{"formula": "Ga₈TeSe₆S", "sg": "P3m1, trigonal", "case": "neutral selenium vacancy defect (VSe) (site 2 of 6), 48-atom supercell, referenced to the pure elements", "xc": "r2SCAN+D3(BJ)", "formation energy [eV]": 3.35}
{"formula": "Cr₅B₂P", "sg": "Fmmm, orthorhombic", "case": "molybdenum at the chromium position (MoCr) (9-fold site), 1 out of 20", "xc": "DFT (LDA)", "remark": "doubtful: it includes the strain energy of another functional's geometry", "substitution energy [eV]": 0.36}
{"formula": "Cd₇S₅Se₂", "sg": "I4̄m2, tetragonal", "xc": "DFT-r2SCAN", "a-axis length [Å]": 4.210, "c [Å]": 41.59}
{"formula": "Mn₅Co", "sg": "P6̄2m, hexagonal", "xc": "MEAM (force field)", "V/N [Å³ per atom]": 12.1}
{"formula": "Nb3W", "sg": "R-3m", "case": "(0001) surface, 3.7 Å film", "xc": "DFT-HSE06", "electron work function [eV]": 3.69}
{"formula": "rock-salt PrO", "case": "lanthanum at the praseodymium position (LaPr), 1 out of 16", "xc": "DFT-PBEsol", "electronic density of states near the Fermi level (within about 0.4 eV) [states/eV per atom]": 2.858, "spin polarization near EF [%]": 81.13, "total spin moment per cell [Bohr magnetons]": 32.8, "maximum spin magnetic moment on a single atom [Bohr magnetons]": 1.901}
{"formula": "Ga₃Al₃Sb₂PAs₃", "sg": "Cm, monoclinic", "case": "(0 1 0) face, thickness t = 12.3 Å", "xc": "DFT-HSE06", "surface energy per unit area [J/m2]": 0.63}
{"formula": "Na5Li3", "sg": "Im-3m", "case": "Bi substituting for Na (next to 8 Na), 1 in 20", "xc": "DFT-PBEsol", "remark": "doubtful", "substitution energy [eV]": -1.16}